First-principles data

| Formula | Symmetry | System | Theory | Remark | Result |
|---|---|---|---|---|---|
| HfPt$_2$S$_3$Se$_3$ | - | Te$_{\mathrm{S}}$ center (site 2 of 3) in a sheet, 1 in 9 | LDA | doubtful: it includes the strain energy of another functional's geometry | substitutional energy 0.08 eV |
| Mo4S7Te | P3m1 | neutral S vacancy (site 4 of 7), 36-atom cell, from the pure elements | r2SCAN+D3(BJ) | - | formation enthalpy 3.46 eV |
| Ir2CoZn | R3m | - | r²SCAN | - | cell volume per atom 13.3 Å3/atom |
| Sr$_2$Au$_4$Ga$_3$Ge | C222 | Zn$_{\mathrm{Ga}}$ center (4-fold site), 1 in 9 | r²SCAN | - | lattice parameter along the a axis 6.406 angstrom; unit-cell edge length b 6.407 angstrom; lattice parameter c 10.42 angstrom; mean dopant-site bond length (CN = 4) 2.648 angstrom; relative change in volume per atom -0.388 % |
| Pd2AgAuSb8 | I4/mmm | - | WC | doubtful: it includes the strain energy of another functional's geometry | enthalpy of mixing ΔH$_{mix}$ from the P4/mmm end members PdAuSb$_4$ and PdAgSb$_4$ 0.479 meV atom⁻¹ |
| Pd7In | I4/mmm | (100) surface, 9.8 Å film | SG4 | doubtful: it includes the strain energy of another functional's geometry | E$_{surf}$ 1.81 J/m² |
| LuSeO3Cl | Pnma | (010) surface, 10.2 Å film | PBEsol | - | calculated bandgap 4.06 eV |
| Y$_9$Al$_3$N$_2$ | P$\bar{3}$m1 | Al$_{\mathrm{Y}}^{0}$ center (13-fold site), 28-atom cell | HSE06 | - | electronic density of states near the Fermi level (within about 0.4 eV) 0.539 states/eV per atom |
| BeZnTe$_2$(010) surface | Pmc2$_1$ | 14.3 Å film | r²SCAN | - | electron affinity (EA) 3.11 eV |
| TiTaCo3Cu | R3m | - | optB88-vdW | - | electronic density of states near the Fermi level (within about 0.4 eV) 1.365 states/eV per atom |
| BaSr | Fd$\bar{3}$m | - | MS1 | doubtful: it includes the strain energy of another functional's geometry | formation energy 0.02 eV/atom |
| InGa$_5$N$_5$Sb | P3m1 | P$_{\mathrm{N}}$ center (site 3 of 5), 1 in 15 | HSE06 | - | substitutional energy 0.88 eV |
| NaGeSb | P63mc | - | PBEsol | without LO-TO splitting | ω$_{max}$(Γ) 219 cm⁻¹ |
| LaScSn$_6$ | P4/mmm | v$_{\mathrm{La}}^{0}$ center, 32-atom cell, from the pure elements | r²SCAN | - | formation enthalpy 2.52 eV |
| Pb4SnS3Se2 | Imm2 | Ag substituting for Pb (site 4 of 4), 1 in 12 | PET-OMat-S (machine-learned potential) | - | substitutional energy 1.13 eV |
| hexagonal zirconium(II) oxide | - | - | HISS | - | electronic density of states near the Fermi level (within about 0.4 eV) 0.018 states/eV per atom |